First-principles data

Task: estimate the DFT-PBEsol result for CoNiCu4Al4 intermetallic (No. 8) (at 1.5 GPa).
Answer: density of states within about 0.2 eV of the Fermi level 0.537 states/eV per atom

Q: What does SG4 give for V2W3Sn intermetallic (No. 65)?
A: The density of states within about 0.2 eV of the Fermi level is 0.625 states/eV per atom.

Q: What does optB88-vdW give for Nb3S2 (niobium sulfide) (No. 139)?
A: The density of states within about 0.2 eV of the Fermi level is 0.466 states/eV per atom.

Q: What does DFT-r2SCAN give for AgSnSb (silver tin antimonide) (No. 156) (-0.5% biaxial strain in the (0001) plane)?
A: The density of states within about 0.2 eV of the Fermi level is 0.412 states/eV per atom, the mean Fermi velocity is 8.727 10⁵ m/s, the energy relative to the unstrained cell is 0.161 meV/atom and the mean in-plane stress, positive in tension is -0.205 GPa.